DFT results

* elementary step MoOBr4* → MoBr4* + O* on Si-terminated MoSi2(10-11) (hexagonal phase): optB88-vdW//rev-vdW-DF2 (remark: this method puts whole depositions too far uphill; the surface itself rearranges) surface reaction energy ΔE, each adsorbate in its own cell -0.53 eV
* the reaction RuO4* → RuO3* + O* on Ru(10-11): rev-vdW-DF2 (remark: this method puts whole depositions too far uphill) surface reaction energy ΔE, each adsorbate in its own cell -0.55 eV
* Langmuir–Hinshelwood step SiN(CH3)2* + H* → HN(CH3)2* + Si* on Si-terminated Mo5Si3(110): optB88-vdW//rev-vdW-DF2 (remark: not checked against measurements) surface reaction energy ΔE, each adsorbate in its own cell 0.90 eV
* CH3CHCHCH2(a) → CH2CHCHCH2(a) + H(a) on the Ir(111) facet: optB88-vdW//rev-vdW-DF2 (remark: not checked against measurements) surface reaction energy ΔE, each adsorbate in its own cell -0.15 eV
* CH3CH(CH3)O(a) → CH3C(CH3)O(a) + H(a) on the Ni(111) facet: optB88-vdW//rev-vdW-DF2 (remark: not checked against measurements) surface reaction energy ΔE, each adsorbate in its own cell 0.34 eV
* reaction Ni(acac)* → Ni(CH3C(O)CHC(CH2)O)* + H* on Ni/Si-terminated NiSi(010) (axes b < a < c), acac: acetylacetonate: r2SCAN+rVV10//rev-vdW-DF2 (remark: this method puts whole depositions too far uphill) surface reaction energy ΔE, each adsorbate in its own cell -0.68 eV
* amorphous SiO2 with 4.1 OH per 100 Å² of surface, reaction OH* + imidazole → N2C3H3* + H2O, 1.45 nm² cell: rev-vdW-DF2//r2SCAN+rVV10 (remark: not checked against measurements; one patch of a glass that a learned potential made; the reference surface relaxed to a lower form; the slab has a lower form) ΔE, separated reactants → adsorbed products 0.52 eV, ΔE, separated reactants → separated products 0.75 eV, reaction energy from the separated reactants to the separated products, with the surface annealed 0.51 eV, gaseous product desorption energy 0.23 eV
* Si(100)-(2×1), with one Cl on each dimer atom, reaction GeH4 → GeH3* + H* (opening one of the surface's Si-Si bonds), 1.18 nm² cell: optB88-vdW//r2SCAN+rVV10 (remark: not checked against measurements) ΔE, separated reactants → adsorbed products 0.34 eV
* CH3CCHCCH3(ads) → CH3CCHCCH2(ads) + H(ads) on IrAl(110) with mixed Al/Ir termination: rev-vdW-DF2 (remark: not checked against measurements) surface reaction energy ΔE, each adsorbate in its own cell 0.30 eV
* bare Mo(110), reaction MoCl5 → MoCl4* + Cl* at a full inhibitor layer of hexanethiol (bound by HexSH → C6H13* + S* + ½ H2; 2.6 per nm²), 1.54 nm² cell: r2SCAN+rVV10 (remark: not checked against measurements; other bonds change too; the inhibitors move aside, over an unknown barrier) ΔE, separated reactants → adsorbed products -3.13 eV
* reaction Ir(acac)3* + H* → Ir(acac)2* + Hacac* on Si-terminated IrSi(011) (axes b < a < c), Hacac: acetylacetone (enol), acac: acetylacetonate: r2SCAN+rVV10//rev-vdW-DF2 (remark: this method puts whole depositions too far uphill) surface reaction energy ΔE, each adsorbate in its own cell -3.03 eV
* amorphous Al2O3 with 7.2 OH per nm², reaction O-H* + MoCl5 → O-MoCl4* + HCl at a full inhibitor layer of butyl(dimethylamino)dimethylsilane (bound by SiMe2(nBu)(NMe2) + H* → SiC6H15* + C2H7N; 2.7 per nm²), 1.11 nm² cell: rev-vdW-DF2//r2SCAN+rVV10 (remark: not checked against measurements; one patch of a glass that a learned potential made; the slab has a lower form) ΔE, separated reactants → separated products 1.67 eV
* amorphous Si3N4 film surface with NH2 and NH site densities of 4.3 and 4.3 nm⁻², respectively, reaction N-H* + Ru(C6H6)(chd) → N-Ru(C6H6)(chd·H)* (Ru(C6H6)(chd) = (benzene)(1,3-cyclohexadiene)ruthenium) at a full inhibitor layer of acetylacetone (enol) (bound by Hacac + NH2* → C5H7O2* + NH3; 3.4 per nm²), less one molecule per cell,, 1.16 nm² cell: optB88-vdW//r2SCAN+rVV10 (remark: not checked against measurements; a spectator ligand has slipped on or left its metal; its edge-sharing tetrahedra may be unusually reactive; one patch of a glass that a learned potential made; the slab has a lower form) ΔE, separated reactants → adsorbed products 0.92 eV
* decomposition of adsorbed Co(PF3)4 to adsorbed Co(PF3)3 and adsorbed PF3 on Al/Co-terminated CoAl(110): rev-vdW-DF2 (remark: this method puts whole depositions too far uphill) surface reaction energy ΔE, each adsorbate in its own cell -1.39 eV
* reaction C2H4* → 2 CH2* on Al-terminated θ-CuAl2(001): r2SCAN+rVV10//rev-vdW-DF2 (remark: not checked against measurements) surface reaction energy ΔE, each adsorbate in its own cell -0.85 eV
* reaction Ti(CH3CH(CH3)O)* + H* → Ti* + CH3CH(CH3)OH* on N/Ti-terminated TiN(100): r2SCAN+rVV10//rev-vdW-DF2 (remark: this method puts whole depositions too far uphill) surface reaction energy ΔE, each adsorbate in its own cell 1.91 eV
* reaction Ta(HI)N* → TaN* + HI* on N-terminated ε-TaN(10-11): RPBE//rev-vdW-DF2 (remark: this method puts whole depositions too far uphill) surface reaction energy ΔE, each adsorbate in its own cell -0.24 eV
* the reaction CH3NC(CH3)NC* + O* → CH2NC(CH3)NC* + OH* on Rh(111): optB88-vdW//rev-vdW-DF2 (remark: not checked against measurements) surface reaction energy ΔE, each adsorbate in its own cell 0.17 eV
* elementary step Al(CH3)2Cl* + TaBr5* → Al(CH3)2BrCl* + TaBr4* on Al-terminated Al3Ta(110): RPBE//rev-vdW-DF2 (remark: this method puts whole depositions too far uphill) surface reaction energy ΔE, each adsorbate in its own cell -1.10 eV
* CH3C(CH2)N(a) → CH3C(CH)N(a) + H(a) on the Co(0001) facet: r2SCAN+rVV10//rev-vdW-DF2 (remark: not checked against measurements) surface reaction energy ΔE, each adsorbate in its own cell 0.15 eV
* wurtzite CoO(0001) with 5.7 bridging OH per nm² (a model of native cobalt oxide), reaction O-H* + HfCl4 → O-HfCl3* + HCl at a full inhibitor layer of butanethiol (bound by BuSH + OH* → C4H9S* + H2O; 5.7 per nm²), less one molecule per cell,, 1.40 nm² cell: optB88-vdW//r2SCAN+rVV10 (remark: not checked against measurements; this method nearly closes the oxide's gap) ΔE, separated reactants → separated products -0.05 eV
* CH3CHCH(a) → CH3CCH(a) + H(a) on the W(110) facet: r2SCAN+rVV10//rev-vdW-DF2 (remark: not checked against measurements) surface reaction energy ΔE, each adsorbate in its own cell -1.58 eV
* the reaction cyclo[CH(SiI)CHCHCHCH]* → (Cp)* + SiI* on Sc/Si-terminated ScSi(010) (axes c < a < b): RPBE//rev-vdW-DF2 (remark: not checked against measurements; the program warned about an electronic state) surface reaction energy ΔE, each adsorbate in its own cell -1.69 eV
* elementary step SiHBr* → SiH* + Br* on the Si-terminated (210) surface of TiSi (cell with b < c < a): r2SCAN+rVV10//rev-vdW-DF2 (remark: not checked against measurements) surface reaction energy ΔE, each adsorbate in its own cell 0.04 eV